HSE06 run on Cd2SnS2Te (space group P3m1), fixed Cd2ZnS2Te cell finished: calculated minimum direct band gap = 1.353 eV
r2SCAN+SOC run on CdY2ScC (space group P4/mmm) finished: E_f = -0.53 eV atom⁻¹